Calculated properties

| formula | symmetry | system | method | remark | formation energy [eV] |
|---|---|---|---|---|---|
| orthorhombic HfNbTi2O8 | #21 | point defect O_{i}^{×}, 36-atom cell, from the pure elements | HSE | doubtful: it includes the strain energy of another functional's geometry | -2.04 |
| orthorhombic Si$_{2}$CGe | Pmc2$_{1}$ | $\mathrm{Ge_{Si}}^{0}$ (site 3 of 4), 32-atom supercell, referenced to the pure elements | HSE | doubtful: it includes the strain energy of another functional's geometry | 0.40 |
| CaAuZn2Ge | I4mm | neutral Au vacancy, 25-atom cell, from the pure elements | HSE | doubtful: it includes the strain energy of another functional's geometry | 1.60 |
| monoclinic NiPtSb$_{4}$ | P2/m | $\mathrm{v_{Ni}}^{0}$, 24-atom supercell, referenced to the pure elements | HSE | doubtful: it includes the strain energy of another functional's geometry | 2.36 |
| rhombohedral Cd$_{6}$MgSe$_{6}$Te | R3m | $\mathrm{Mg_{Cd}}^{0}$ (site 5 of 6), 42-atom supercell, referenced to the pure elements | GGA-PBEsol | - | -1.26 |
| monoclinic KH$_{3}$O$_{2}$ | P2$_{1}$/c | $\mathrm{v_{H}}^{0}$ (site 1 of 3), 24-atom supercell, referenced to the pure elements | HSE | - | 3.13 |
| Mg3ScZn8 | P3m1 | neutral Mg vacancy (next to 4 Mg and 12 Zn), 36-atom cell, from the pure elements | HSE | doubtful: it includes the strain energy of another functional's geometry | 1.15 |
| orthorhombic Mg$_{2}$OS | Pmmn | $\mathrm{S_{i}}^{0}$, 32-atom supercell, referenced to the pure elements | GGA-PBEsol | - | 2.35 |
| Ga6N3P2As | Pm | neutral Li interstitial, 24-atom cell, from the pure elements | r²SCAN | - | 0.50 |
| monoclinic InZnBa | C2/m | $\mathrm{v_{Ba}}^{0}$, 24-atom supercell, referenced to the pure elements | HSE | doubtful: it includes the strain energy of another functional's geometry | 2.08 |
| K3Cu3As2 | R-3m | neutral K vacancy (14-fold site), 32-atom cell, from the pure elements | MS2 | doubtful: it includes the strain energy of another functional's geometry | 1.71 |
| rhombohedral Zn$_{3}$HgCd$_{3}$S$_{7}$ | R3m | $\mathrm{v_{S}}^{0}$ (site 3 of 7), 42-atom supercell, referenced to the pure elements | r²SCAN | - | 1.95 |
| orthorhombic Zn$_{3}$Sr$_{4}$Ge | Pmm2 | $\mathrm{v_{Zn}}^{0}$ (site 1 of 3), 32-atom supercell, referenced to the pure elements | PET-OMAD-S (machine-learned potential) | - | 0.64 |
| tetragonal Al$_{4}$NiIrRu$_{4}$ | P4mm | $\mathrm{Ni_{Ir}}^{0}$, 40-atom supercell, referenced to the pure elements | GGA-PBEsol | - | 0.14 |
| triclinic TaTi$_{5}$C$_{5}$ | P-1 | $\mathrm{v_{C}}^{0}$ (site 2 of 3), 33-atom supercell, referenced to the pure elements | r2SCAN+rVV10+SOC | doubtful: it includes the strain energy of another functional's geometry | 2.43 |
| monoclinic YCaBa$_{2}$Te$_{4}$ | P2/m | $\mathrm{Ca_{Y}}^{0}$, 32-atom supercell, referenced to the pure elements | HSE | doubtful: it includes the strain energy of another functional's geometry | -0.65 |